## Ga2Te5 in C2/m, neutral gallium vacancy, supercell size: 35 atoms, chemical potential limit: Te-rich
DFT (LDA) results
remark: doubtful: it includes the strain energy of another functional's geometry
formation energy: 1.7 eV

## TiSn4Se10 in P-3m1, neutral H interstitial, 45-atom cell, from the pure elements
PET-OMat-S (machine-learned potential) results
remark: doubtful: it includes the strain energy of another functional's geometry
formation energy: 0.6 eV

## TiSnPt2Se8 in P3m1, neutral tin-on-platinum antisite (site 1 of 2), 36-atom supercell, referenced to the pure elements
BEEF-vdW results
remark: doubtful: it includes the strain energy of another functional's geometry
formation energy: 0.2 eV

## Ca2RhIn8 in P4/mmm, neutral indium vacancy (site 2 of 3), 33-atom supercell, referenced to the pure elements
DFT (r2SCAN) results
formation energy: 0.9 eV

## ScIr2Ga4 in R-3m, neutral iridium-on-gallium antisite (10-fold site), 49-atom supercell, referenced to the pure elements
SevenNet-l3i5 (machine-learned potential) results
formation energy: 0.9 eV

## Ge10Si5C in P1, neutral silicon vacancy (site 1 of 5), 32-atom supercell, referenced to the pure elements
hybrid DFT (HSE06) results
remark: doubtful: it includes the strain energy of another functional's geometry
formation energy: 2.7 eV

## NbIr2Rh in P4/mmm, neutral Ir-on-Nb antisite, 32-atom cell, from the pure elements
mBEEF results
remark: doubtful: it includes the strain energy of another functional's geometry
formation energy: 3.9 eV

## Ta3Ni2 in I4/mmm, neutral tantalum vacancy (14-fold site), supercell size: 25 atoms, chemical potential limit: Ta-rich
r²SCAN+SOC results
formation energy: 3.3 eV

## PtPd3Ni4Si8 in Pm, neutral palladium vacancy (site 1 of 3), 32-atom supercell, referenced to the pure elements
DFT (LDA) results
remark: doubtful: it includes the strain energy of another functional's geometry
formation energy: 2.6 eV

## CaGe2 in P-3m1, neutral calcium vacancy (8-fold site), supercell size: 36 atoms, chemical potential limit: Ge-rich
DFT-PBEsol results
formation energy: 1.1 eV

## B2 YIn in Pm-3m, neutral indium vacancy, supercell size: 32 atoms, chemical potential limit: Y-rich
DFT (r2SCAN) results
formation energy: 0.1 eV

## V4C2Si in Cmcm, neutral vanadium vacancy (3-fold site), 42-atom supercell, referenced to the pure elements
MACE-MPA-0 (machine-learned potential) results
formation energy: 3.2 eV

## MgScPtCu in F-43m, neutral platinum-on-magnesium antisite, 32-atom supercell, referenced to the pure elements
DFT-PBEsol results
formation energy: 0.0 eV

## TiNbCo5Al in P4/mmm, neutral niobium vacancy, 32-atom supercell, referenced to the pure elements
SOGGA11 results
remark: doubtful: it includes the strain energy of another functional's geometry
formation energy: 3.0 eV

## SnGe4Si in P1, neutral Sn-on-Ge antisite (site 3 of 8), 24-atom cell, from the pure elements
SCAN results
remark: doubtful: it includes the strain energy of another functional's geometry
formation energy: 0.2 eV

## In2GaBAs4 in Pmm2, neutral arsenic-on-indium antisite, 32-atom supercell, referenced to the pure elements
BEEF-vdW results
remark: doubtful: it includes the strain energy of another functional's geometry
formation energy: 1.2 eV

## CoZnSb in F-43m, neutral Co vacancy, 24-atom cell, from the pure elements
DFT (LDA) results
remark: doubtful: it includes the strain energy of another functional's geometry
formation energy: 0.3 eV

## Mg2Cd5STe6 in Cm, neutral Mg-on-Cd antisite (site 1 of 5), 28-atom cell, from the pure elements
DFT-PBEsol results
formation energy: -1.2 eV

## In2AlP3 in C222_1, neutral aluminum vacancy, 24-atom supercell, referenced to the pure elements
DFT (LDA) results
remark: doubtful: it includes the strain energy of another functional's geometry
formation energy: 5.0 eV

## InGa4As5 in I-4m2, neutral arsenic vacancy (site 3 of 3), 30-atom supercell, referenced to the pure elements
DFT-PBEsol results
formation energy: 3.2 eV

## Ti5Co6Ni in C2/m, neutral cobalt-on-titanium antisite (site 1 of 3), 24-atom supercell, referenced to the pure elements
SevenNet-0 (machine-learned potential) results
formation energy: 0.9 eV

## BaCa4Zn in P4/mmm, neutral hydrogen interstitial, 24-atom supercell, referenced to the pure elements
PET-MAD-S 1.6 (machine-learned potential) results
formation energy: -0.9 eV

## La2Ir3Ga in R-3m, neutral Ga vacancy, 24-atom cell, from the pure elements
DFT (r2SCAN) results
formation energy: 2.7 eV

## InGa3Al2As6 in Pm, neutral aluminum vacancy (site 1 of 2), 48-atom supercell, referenced to the pure elements
hybrid DFT (HSE06) results
remark: doubtful: it includes the strain energy of another functional's geometry
formation energy: 4.9 eV

## In7GaSe8, neutral indium vacancy (site 1 of 3) in a sheet, 32-atom supercell, referenced to the pure elements
DFT (r2SCAN) results
formation energy: 3.3 eV

## Pb8SSe6Te in Cmmm, neutral selenium vacancy (site 2 of 2), 32-atom supercell, referenced to the pure elements
PET-OMat-S (machine-learned potential) results
formation energy: 2.2 eV

## Mg5Zn3 in P6_3/mcm, neutral helium interstitial, 32-atom supercell, referenced to the pure elements
DFT-PBEsol results
formation energy: 1.2 eV

## MnGa4Al in I4/mcm, neutral aluminum-on-manganese antisite, 24-atom supercell, referenced to the pure elements
DFT (r2SCAN) results
remark: doubtful: it includes the strain energy of another functional's geometry
formation energy: 0.7 eV

## TiCoNi2Al4 in P4/mmm, neutral hydrogen interstitial, 32-atom supercell, referenced to the pure elements
DFT-PBEsol results
formation energy: 0.0 eV

## AsP3 in R3, neutral arsenic-on-phosphorus antisite, supercell size: 36 atoms, chemical potential limit: As-rich
r²SCAN+rVV10 results
formation energy: 0.1 eV

## MgCrO4 in C2/m, neutral magnesium vacancy (site 2 of 2), 24-atom supercell, referenced to the pure elements
DFT-PBEsol results
formation energy: 9.1 eV

## Sn4SiGe3 in Pmm2, neutral tin vacancy (site 4 of 4), 32-atom supercell, referenced to the pure elements
DFT (r2SCAN) results
formation energy: 0.8 eV